monoclinic HfO2 (space group P21/c), F on O's site next to a vacancy of O, charge 0, spin 1/2, on the O site with 4 Hf at a mean 2.20 Å and the O site with 3 Hf at a mean 2.08 Å, about C1 symmetry, nucleus: Hf with 7 O at 2.04 to 2.27 Å, 3.57 Å from the atom with the most spin by DD-PBE0 on HSE06 geometries (remark: hardly checked against measurements for such a metal; the orbital term is left out, and may be large; the isotropic part lacks core polarization) => ¹⁷⁷Hf isotropic hyperfine parameter a_iso 9.15 MHz, axial part (A∥ − A_iso)/2 of the ¹⁷⁷Hf hyperfine tensor -0.33 MHz